Relaxed structures from a DFT study of the aqueous oxidation of the Si-Ge bond of Si(OH)2F-GeH3 (a cluster model of SiGe) by H2O2; 3 further explicit waters, multistep oxidation

They can include metastable forms and fragments. Learned potentials proposed many of the starting structures.

The reactants' complex (1 F, 1 Ge, 13 H, 7 O and 1 Si atoms, singlet), relaxed in B3LYP-D4 in a continuum of water:
23
pbc="F F F"
O -1.533 -0.068 -0.361
Si -1.312 1.187 0.672
O -1.459 0.662 2.2
F -2.573 2.197 0.493
Ge 0.688 2.388 0.188
O 0.659 -2.398 0.541
O -0.644 -2.638 -0.025
O -0.348 0.1 -2.761
O 1.835 -0.964 -1.371
O 0.313 -1.151 2.947
H -1.175 0.016 -1.286
H -0.81 -0.027 2.535
H 0.745 3.701 0.992
H 0.764 2.72 -1.314
H 1.909 1.527 0.562
H -1.048 -1.733 -0.049
H 1.134 -1.876 -0.175
H -0.231 1.001 -3.104
H -0.716 -0.414 -3.498
H 2.257 -0.205 -0.938
H 1.11 -0.573 -1.909
H 0.474 -1.638 2.1
H -0.041 -1.814 3.559

The products' complex (1 F, 1 Ge, 13 H, 7 O and 1 Si atoms, singlet), relaxed in B3LYP-D4 in a continuum of water:
23
pbc="F F F"
O -0.445 1.582 -1.758
Si 0.708 1.704 -0.631
O 0.182 2.132 0.842
F 1.643 2.926 -1.116
Ge 3.025 -0.16 0.468
O 0.251 -1.947 -1.365
O 1.614 0.356 -0.596
O -2.813 0.65 -1.006
O -0.718 0.137 2.345
O -1.764 -1.454 0.377
H -1.352 1.241 -1.504
H -0.168 1.413 1.445
H 3.788 1.123 0.82
H 3.815 -1.121 -0.424
H 2.395 -0.842 1.687
H 0.784 -1.143 -1.171
H -1.036 -1.743 -0.235
H 0.832 -2.69 -1.144
H -3.348 0.342 -1.753
H -1.437 0.405 2.938
H -1.132 -0.488 1.7
H -2.269 -2.253 0.594
H -2.555 -0.169 -0.513

An intermediate (1 F, 1 Ge, 13 H, 7 O and 1 Si atoms, singlet), relaxed in B3LYP-D4 in a continuum of water:
23
pbc="F F F"
O -0.436 -0.901 1.163
Si 0.804 -1.315 0.074
O 2.36 -1.134 0.684
F 0.728 -2.973 0.551
Ge 0.234 -1.963 -2.172
O 1.486 1.361 0.338
O 0.908 0.363 -0.57
O -2.027 1.078 0.913
O -1.345 1.563 -1.508
O -0.337 2.728 1.895
H -0.764 -1.639 1.699
H 2.692 -1.875 1.21
H 1.366 -2.825 -2.782
H -1.031 -2.856 -2.169
H -0.035 -0.818 -3.175
H 2.22 0.849 0.74
H -0.471 1.135 -1.313
H -1.469 1.797 1.389
H -1.451 0.232 1.033
H -1.92 1.297 -0.084
H -1.751 1.014 -2.197
H -0.165 2.623 2.844
H 0.404 2.261 1.437
